First-principles data

formula & symmetry & case & method & remark & result \\
\hline
CsCuZnSe2 & Cmme & S substituting for Se, 6.25% S & GW (G0W0 from PBEsol) & doubtful: differences from other cells or methods may come from unequal k-meshes, smearings or other settings & calculated widest gap near the Fermi level 2.952 eV; calculated gap between filled and empty levels 2.952 eV \\
monoclinic Ti$_{4}$MoBi(010) surface & C2/m & 3.4 Å film & PBEsol & - & work function 3.55 eV \\
IrIn3 & Cmcm & neutral In vacancy (12-fold site), 24-atom cell & optB88-vdW & - & density of states within about 0.4 eV of the Fermi level 0.424 states/eV per atom \\
titanium dioxide-II & - & cobalt at the titanium position, 25% Co & r2SCAN & - & net spin moment of the cell 1 μB; largest spin moment on one atom 0.722 μB \\